Calculated properties

We ran HSE06 hybrid DFT on MgHg₃S₄ (space group #12) and found that its mean distance between the mercury site and the 6 closest atoms is 2.882 angstrom.

When NbHgI₄ (space group #12) is calculated with r²SCAN+D3(BJ), the mean distance between the mercury site and the 6 closest atoms is 3.467 angstrom.